Simulation summary

Compound & Symmetry & Case & Theory & Computed energy gap [eV] \\
\hline
Ruddlesden-Popper dibarium stannate & - & (001) biaxial strain, ε = -2.4% & vdW-DF-C09 & 2.6 \\
Ni2RhCo & Fm-3m & - & DFT-LDA & 0.0 \\
Al$_2$GeSiO$_7$ & Cm, No. 8 & (001) biaxial strain, ε = +0.5% & DFT (PBE) & 3.5 \\
SnGeBi4Se8 & - & sheet & HSE06+D3(BJ) & 0.3 \\